- a regular Si-Si bond with added N near the interface of SiO2 on Si0.75Ge0.25(001) strained to Si, 1.6 Å into the Si0.75Ge0.25 from interface 1: HISS (remark: one site in one model; shallow levels aren't counted; the defect moves or rebonds away from this site; its rebonding leaves an atom further out short of a bond) stable charge state at the VBM of Si0.75Ge0.25 1 e, q (EF at Si0.75Ge0.25 CBM) -1 e
- Zn on Si's site near the interface of pseudomorphic Si0.75Ge0.25 on Si(001), 2.0 Å into the Si0.75Ge0.25 from interface 1, at a site bonded to 4 Si: HISS (remark: one site in one model; shallow levels aren't counted) stable charge state at the VBM of Si0.75Ge0.25 0.00 e, q (EF at Si0.75Ge0.25 CBM) -2 e